First-principles data

According to r2SCAN-D4//ωB97X-D3(BJ), gaseous SnMe3(OAc) (name: (acetato)trimethyltin) (remark: not checked against measurements) has a vertical ionization energy of 8.96 eV and an adiabatic ionization energy of 8.06 eV. At the B2GP-PLYP-D3(BJ)//ωB97X-D3(BJ) level, gaseous Ni(CO)2(NCMe) (name: (acetonitrile)dicarbonylnickel) (remark: not checked against measurements; the double hybrid and the other functionals disagree) shows a vertical ionization energy of 8.55 eV and an adiabatic ionization energy of 8.19 eV. According to B2GP-PLYP-D3(BJ)//ωB97X-D3(BJ), gaseous hmds (name: bis(trimethylsilyl)aminyl radical) (remark: not checked against measurements) has a vertical ionization energy of 8.63 eV, an adiabatic ionization energy (the cation is rearranged) of 5.53 eV, a vertical electron affinity of 2.04 eV and an anion vertical detachment energy of 3.14 eV. At the r2SCAN-D4//ωB97X-D3(BJ) level, gaseous Ir(C2H4) (name: (ethylene)iridium) (remark: not checked against measurements) shows a vertical ionization energy of 7.55 eV, an adiabatic ionization energy of 7.56 eV and a vertical electron affinity of 0.69 eV.